Calculated properties

* shorted capacitor of tetragonal (P42/nmc) HfO2 (100) between O-ended RuO2(100) electrodes, 8 cation planes thick, clamped to the polar phase's lattice, pseudocubic indices, fourfold axis in the plane along the polar phase's long axis, rutile RuO2 strained to fit the film, abrupt single-domain model, at the wider of its two interfaces: r2SCAN+rVV10 (remark: not checked against measurements; the film's middle turned polar; an electrode reconstructed; the film reconstructed here) vertical distance between the outermost film cations and the electrode's surface plane 1.65 angstrom, buckling of the interfacial electrode plane 0.44 angstrom, areal Bader charge density of the nearer half of the electrode -1.34 e/nm², mean O Bader charge (outermost O sites of the film) -1.13 e, maximum vertical offset Δz of the film's O from its outermost cations (positive toward the electrode) 1.10 angstrom
* short-circuited Rh/o-Hf0.5Zr0.5O2/Rh heterostructure (polar Pca2_1 phase, all layers (111)-oriented), 10 cation planes thick, ordered alloy, fcc Rh strained to fit the film, abrupt single-domain model, polarization counted from cubic fluorite, at the interface that the polarization points toward: r2SCAN+rVV10 (remark: not checked against measurements) vertical distance between the outermost film cations and the electrode's surface plane 2.74 angstrom, buckling of the interfacial electrode plane 0.19 angstrom, areal Bader charge density of the nearer half of the electrode -1.13 e/nm², mean O Bader charge (outermost O sites of the film) -1.25 e, maximum vertical offset Δz of the film's O from its outermost cations (positive toward the electrode) 0.78 angstrom
* MFM capacitor at V = 0 (film: Pca21 Hf0.5Zr0.5O2 (001), both electrodes: TiN (111) with Ti termination), 8 cation planes thick, ordered alloy, rock-salt TiN strained to fit the film, abrupt single-domain model, polarization counted from cubic fluorite, with Ta in place of all the outermost cations and 1/2 O added for each outermost cation at its top interface, polarized away from the top interface, at the interface that the polarization points toward: r2SCAN+rVV10 (remark: not checked against measurements; the film became distorted at an interface; the film reconstructed here) vertical distance between the outermost film cations and the electrode's surface plane 2.64 angstrom, buckling of the interfacial electrode plane 0.18 angstrom, areal Bader charge density of the nearer half of the electrode 5.95 e/nm², mean O Bader charge (outermost O sites of the film) -1.41 e, maximum vertical offset Δz of the film's O from its outermost cations (positive toward the electrode) 1.55 angstrom
* a shorted capacitor of polar (Pca21) Hf0.5Zr0.5O2 (001) between W(110) electrodes, 8 cation planes thick, ordered alloy, bcc W strained to fit the film, abrupt single-domain model, polarization counted from cubic fluorite, with Mo in place of the metal of the electrode's first plane at its top interface, polarized away from the top interface, at the interface that the polarization points away from: r2SCAN+rVV10 (remark: not checked against measurements) vertical distance between the outermost film cations and the electrode's surface plane 2.80 angstrom, buckling of the interfacial electrode plane 0.24 angstrom, areal Bader charge density of the nearer half of the electrode 3.11 e/nm², mean O Bader charge (outermost O sites of the film) -1.24 e, maximum vertical offset Δz of the film's O from its outermost cations (positive toward the electrode) 1.49 angstrom
* (001)-oriented polar orthorhombic ZrO2 (space group Pca2_1) between short-circuited (110)-oriented molybdenum electrodes, 8 cation planes thick, bcc Mo strained to fit the film, abrupt single-domain model, polarization counted from cubic fluorite, with 1/2 O removed and 1/2 F added for each outermost cation at its top interface, polarized away from the top interface, at the interface that the polarization points away from: r2SCAN+rVV10 (remark: not checked against measurements) vertical distance between the outermost film cations and the electrode's surface plane 2.87 angstrom, buckling of the interfacial electrode plane 0.37 angstrom, areal Bader charge density of the nearer half of the electrode 1.44 e/nm², mean F Bader charge (outermost F sites of the film) -0.79 e, mean O Bader charge (outermost O sites of the film) -1.26 e, maximum vertical offset Δz of the film's F from its outermost cations (positive toward the electrode) 1.26 angstrom
* (001)-oriented polar orthorhombic HfO2 (space group Pca2_1) between short-circuited (110)-oriented tungsten electrodes, 8 cation planes thick, bcc W strained to fit the film, abrupt single-domain model, polarization counted from cubic fluorite, with 1/2 O added and 1/2 H added for each outermost cation at its top interface, polarized toward the top interface, at the interface that the polarization points toward: r2SCAN+rVV10 (remark: not checked against measurements) vertical distance between the outermost film cations and the electrode's surface plane 2.71 angstrom, buckling of the interfacial electrode plane 0.44 angstrom, areal Bader charge density of the nearer half of the electrode 4.89 e/nm², mean H Bader charge (outermost H sites of the film) -0.49 e, mean O Bader charge (outermost O sites of the film) -1.24 e, maximum vertical offset Δz of the film's H from its outermost cations (positive toward the electrode) 1.94 angstrom
* parallel-plate capacitor of wurtzite-type Ga0.67Sc0.33N(0001) with both Cu(111) plates grounded, 8 cation planes thick, ordered alloy with zigzag chains of the rarer cation, fcc Cu strained to fit the film, abrupt single-domain model, at the interface that the polarization points away from: r2SCAN+rVV10 (remark: not checked against measurements) vertical distance between the outermost film cations and the electrode's surface plane 2.53 angstrom, buckling of the interfacial electrode plane 0.38 angstrom, areal Bader charge density of the nearer half of the electrode 2.85 e/nm², mean N Bader charge (outermost N sites of the film) -1.56 e, maximum vertical offset Δz of the film's N from its outermost cations (positive toward the electrode) 0.82 angstrom
* (111)-oriented polar orthorhombic Hf0.5Zr0.5O2 (space group Pca2_1) between short-circuited (0001)-oriented ruthenium electrodes, 6 cation planes thick, ordered alloy, hcp Ru strained to fit the film, abrupt single-domain model, polarization counted from cubic fluorite, with W in place of the metal of the electrode's first plane at its top interface, polarized toward the top interface, at the interface that the polarization points toward: r2SCAN+rVV10 (remark: not checked against measurements; the film became distorted at an interface) vertical distance between the outermost film cations and the electrode's surface plane 2.68 angstrom, buckling of the interfacial electrode plane 0.37 angstrom, areal Bader charge density of the nearer half of the electrode 1.11 e/nm², mean O Bader charge (outermost O sites of the film) -1.31 e, maximum vertical offset Δz of the film's O from its outermost cations (positive toward the electrode) 1.21 angstrom
* short-circuited CoSi2(001)/Hf0.5Zr0.5O2(001)/CoSi2(001) capacitor with a ferroelectric Pca2_1 film and Si-terminated electrodes, 8 cation planes thick, ordered alloy, fluorite-type CoSi2 strained to fit the film, abrupt single-domain model, polarization counted from cubic fluorite, with 1/2 O removed and 1/2 N added for each outermost cation at its top interface, polarized toward the top interface, at the interface that the polarization points away from: r2SCAN+rVV10 (remark: not checked against measurements; the electrode is strained by up to 5.1%) vertical distance between the outermost film cations and the electrode's surface plane 2.87 angstrom, buckling of the interfacial electrode plane 0.08 angstrom, areal Bader charge density of the nearer half of the electrode 4.25 e/nm², mean O Bader charge (outermost O sites of the film) -1.50 e, maximum vertical offset Δz of the film's O from its outermost cations (positive toward the electrode) 1.24 angstrom
* parallel-plate capacitor of wurtzite-type Al0.86Sc0.14N(0001) with both Ni(111) plates grounded, 8 cation planes thick, ordered alloy with zigzag chains of the rarer cation, fcc Ni strained to fit the film, abrupt single-domain model, at the interface that the polarization points away from: r2SCAN+rVV10 (remark: not checked against measurements) vertical distance between the outermost film cations and the electrode's surface plane 2.42 angstrom, buckling of the interfacial electrode plane 0.32 angstrom, areal Bader charge density of the nearer half of the electrode 2.72 e/nm², mean magnetic moment in the electrode's first plane 0.76 μB, mean N Bader charge (outermost N sites of the film) -2.02 e, maximum vertical offset Δz of the film's N from its outermost cations (positive toward the electrode) 0.80 angstrom
* capacitor at V = 0 (film: wurtzite Al0.67Sc0.33N (0001), both electrodes: TiN (111) with Ti termination), 8 cation planes thick, ordered alloy with zigzag chains of the rarer cation, rock-salt TiN strained to fit the film, abrupt single-domain model, with Sc in place of all the outermost cations at its top interface, polarized toward the top interface, at the interface that the polarization points toward: r2SCAN+rVV10 (remark: not checked against measurements; the electrode is strained by up to 5.6%; the film reconstructed here) vertical distance between the outermost film cations and the electrode's surface plane 2.80 angstrom, buckling of the interfacial electrode plane 0.06 angstrom, areal Bader charge density of the nearer half of the electrode 1.48 e/nm², mean N Bader charge (outermost N sites of the film) -1.92 e, maximum vertical offset Δz of the film's N from its outermost cations (positive toward the electrode) 1.39 angstrom
* short-circuited Pt/o-Hf0.5Zr0.5O2/Pt heterostructure (polar Pca2_1 phase, all layers (111)-oriented), 6 cation planes thick, ordered alloy, fcc Pt strained to fit the film, abrupt single-domain model, polarization counted from cubic fluorite, with Ta in place of all the outermost cations and 1/2 O added for each outermost cation at its top interface, polarized away from the top interface, at the interface that the polarization points toward: r2SCAN+rVV10 (remark: not checked against measurements; an electrode reconstructed) vertical distance between the outermost film cations and the electrode's surface plane 2.75 angstrom, buckling of the interfacial electrode plane 0.34 angstrom, areal Bader charge density of the nearer half of the electrode -1.80 e/nm², mean O Bader charge (outermost O sites of the film) -1.23 e, maximum vertical offset Δz of the film's O from its outermost cations (positive toward the electrode) 0.81 angstrom
* (001)-oriented polar orthorhombic ZrO2 (space group Pca2_1) between short-circuited (110)-oriented tungsten electrodes, 8 cation planes thick, bcc W strained to fit the film, abrupt single-domain model, polarization counted from cubic fluorite, with 1/2 O removed and 1/2 F added for each outermost cation at its top interface, polarized toward the top interface, at the interface that the polarization points away from: r2SCAN+rVV10 (remark: not checked against measurements) vertical distance between the outermost film cations and the electrode's surface plane 2.78 angstrom, buckling of the interfacial electrode plane 0.23 angstrom, areal Bader charge density of the nearer half of the electrode 3.03 e/nm², mean O Bader charge (outermost O sites of the film) -1.26 e, maximum vertical offset Δz of the film's O from its outermost cations (positive toward the electrode) 1.39 angstrom
* a shorted capacitor of tetragonal (P4mm) PbTiO3 (001) between Fe(001) electrodes, 17 cation planes thick, ending in PbO, bcc Fe strained to fit the film, abrupt single-domain model, at the interface that the polarization points away from: r2SCAN+rVV10 (remark: not checked against measurements) vertical distance between the outermost film cations and the electrode's surface plane 2.48 angstrom, buckling of the interfacial electrode plane 0.44 angstrom, areal Bader charge density of the nearer half of the electrode 2.65 e/nm², mean magnetic moment in the electrode's first plane 2.97 μB, mean O Bader charge (outermost O sites of the film) -1.23 e, maximum vertical offset Δz of the film's O from its outermost cations (positive toward the electrode) 0.43 angstrom
* tetragonal P4mm PbZr0.5Ti0.5O3(001) slab between two TiC(001) contacts held at the same potential, 17 cation planes thick, ending in PbO, ordered alloy, rock-salt TiC strained to fit the film, abrupt single-domain model, at the interface that the polarization points toward: r2SCAN+rVV10 (remark: not checked against measurements; the electrode is strained by up to 7.7%) vertical distance between the outermost film cations and the electrode's surface plane 2.46 angstrom, buckling of the interfacial electrode plane 0.85 angstrom, areal Bader charge density of the nearer half of the electrode -0.12 e/nm², mean O Bader charge (outermost O sites of the film) -1.25 e, maximum vertical offset Δz of the film's O from its outermost cations (positive toward the electrode) -0.12 angstrom
* (111)-oriented polar orthorhombic ZrO2 (space group Pca2_1) between short-circuited (0001)-oriented ruthenium electrodes, 6 cation planes thick, hcp Ru strained to fit the film, abrupt single-domain model, polarization counted from cubic fluorite, with 1 O removed for each outermost cation at its top interface, polarized away from the top interface, at the interface that the polarization points toward: r2SCAN+rVV10 (remark: not checked against measurements) vertical distance between the outermost film cations and the electrode's surface plane 2.78 angstrom, buckling of the interfacial electrode plane 0.15 angstrom, areal Bader charge density of the nearer half of the electrode -0.86 e/nm², mean O Bader charge (outermost O sites of the film) -1.27 e, maximum vertical offset Δz of the film's O from its outermost cations (positive toward the electrode) 0.78 angstrom
* shorted ferroelectric capacitor with P4mm PbZr0.5Ti0.5O3(001) meeting the terminal Rh plane of RhAl(001) at both interfaces, 17 cation planes thick, ending in (Zr,Ti)O2, ordered alloy, CsCl-type RhAl strained to fit the film, abrupt single-domain model, at the interface that the polarization points toward: r2SCAN+rVV10 (remark: not checked against measurements; the electrode is strained by up to 5.2%) vertical distance between the outermost film cations and the electrode's surface plane 1.89 angstrom, buckling of the interfacial electrode plane 0.00 angstrom, areal Bader charge density of the nearer half of the electrode -1.23 e/nm², mean O Bader charge (outermost O sites of the film) -1.23 e, maximum vertical offset Δz of the film's O from its outermost cations (positive toward the electrode) -0.31 angstrom
* shorted ferroelectric capacitor with P4mm PbTiO3(001) meeting the terminal Ni plane of NiAl(001) at both interfaces, 16 cation planes thick, ending in TiO2 below and PbO above, CsCl-type NiAl strained to fit the film, abrupt single-domain model, polarized toward the top interface, at the interface that the polarization points toward: r2SCAN+rVV10 (remark: not checked against measurements) vertical distance between the outermost film cations and the electrode's surface plane 2.40 angstrom, buckling of the interfacial electrode plane 0.21 angstrom, areal Bader charge density of the nearer half of the electrode -0.81 e/nm², mean O Bader charge (outermost O sites of the film) -1.18 e, maximum vertical offset Δz of the film's O from its outermost cations (positive toward the electrode) -0.37 angstrom
* a shorted capacitor of wurtzite ZnO (0001) between N-ended TiN(111) electrodes, 8 cation planes thick, rock-salt TiN strained to fit the film, single domain, at the interface that the polarization points toward: r2SCAN+rVV10 (remark: not checked against measurements; an electrode reconstructed; an interface reacted) vertical distance between the outermost film cations and the electrode's surface plane 1.93 angstrom, buckling of the interfacial electrode plane 0.08 angstrom, areal Bader charge density of the nearer half of the electrode -3.63 e/nm², mean O Bader charge (outermost O sites of the film) -1.25 e, maximum vertical offset Δz of the film's O from its outermost cations (positive toward the electrode) -0.62 angstrom
* T-phase (P4mm) PbTiO3 (001) layer between two grounded Au (001) contacts, 17 cation planes thick, ending in TiO2, fcc Au strained to fit the film, abrupt single-domain model, at the interface that the polarization points away from: r2SCAN+rVV10 (remark: not checked against measurements; the electrode is strained by up to 5.7%) vertical distance between the outermost film cations and the electrode's surface plane 2.56 angstrom, buckling of the interfacial electrode plane 0.00 angstrom, areal Bader charge density of the nearer half of the electrode 1.68 e/nm², mean O Bader charge (outermost O sites of the film) -1.15 e, maximum vertical offset Δz of the film's O from its outermost cations (positive toward the electrode) 0.29 angstrom
* ferroelectric t-BaTiO3(001) (space group P4mm) between O-terminated RuO2(110) electrodes in short circuit, 11 cation planes thick, ending in BaO, rutile RuO2 strained to fit the film, single domain, polarity named as it started, at the interface that the polarization points away from: r2SCAN+rVV10 (remark: not checked against measurements; the film didn't stay uniform, so its phase and any polarization are only the starting ones; an interface reacted) vertical distance between the outermost film cations and the electrode's surface plane 1.97 angstrom, buckling of the interfacial electrode plane 0.14 angstrom, areal Bader charge density of the nearer half of the electrode -0.94 e/nm², mean O Bader charge (outermost O sites of the film) -1.10 e, maximum vertical offset Δz of the film's O from its outermost cations (positive toward the electrode) 1.15 angstrom